We ran RPA@PBEsol on the Hf-Mn-Co-Rh compound HfMnCoRh (F-43m) (remark: doubtful: it includes the strain energy of another functional's geometry) and found that its formation energy is -0.4 eV/atom.

We ran LDA on the Mn-Ga-Al compound MnGa2Al6 (P-62m) (remark: doubtful: it includes the strain energy of another functional's geometry) and found that its formation energy is -0.1 eV/atom.

When InGa3PAs3 (P3m1) is calculated with PET-OMat-S (machine-learned potential), the formation energy is -0.3 eV/atom.

We ran HSE06 on Pt4TiSSe9 (P3m1) (remark: doubtful: it includes the strain energy of another functional's geometry) and found that its formation energy is -0.6 eV/atom.

We ran HSE06 on LiScNiSi (lithium scandium nickel silicide) (F-43m) and found that its formation energy is -0.7 eV/atom.

When Zn2Fe3Ge (zinc iron germanide) (R-3m) is calculated with WC (remark: doubtful: it includes the strain energy of another functional's geometry), the formation energy is 0.1 eV/atom.

We ran PBEsol on As2S2Te (I4/mmm) and found that its formation energy is 0.2 eV/atom.

When BaGa2GeO6 (R-3) (R-3 order with 33% unlike pairs) is calculated with r2SCAN, the formation energy is -2.2 eV/atom.